{"formula": "Rb2CuMnCl6", "sg": "R-3m", "xc": "r2SCAN+U+rVV10", "magnetic moment per atom [μ_B/atom]": 0.4}
{"formula": "Sc4Rh7Ge6", "sg": "Im-3m", "xc": "DFT (PBE)", "magnetic moment per atom [μ_B/atom]": 0.0}
{"formula": "YNiZn", "sg": "Pnma", "xc": "DFT (PBE)", "magnetic moment per atom [μ_B/atom]": 0.0}
{"formula": "Ca2TiO4", "sg": "I4/mmm", "xc": "DFT (r2SCAN)", "magnetic moment per atom [μ_B/atom]": 0.0}
{"formula": "WRe2B", "sg": "Cmcm", "xc": "DFT (PBE)", "magnetic moment per atom [μ_B/atom]": 0.0}
{"formula": "LiLa2CoO6", "sg": "R-3", "xc": "r2SCAN+U", "remark": "the magnetic order is undecided", "magnetic moment per atom [μ_B/atom]": 0.0}
{"formula": "NiCO3", "sg": "R-3c", "xc": "DFT (PBE)", "magnetic moment per atom [μ_B/atom]": 0.0}
{"formula": "MgSn", "sg": "P4/mmm", "xc": "DFT (PBE)", "magnetic moment per atom [μ_B/atom]": 0.0}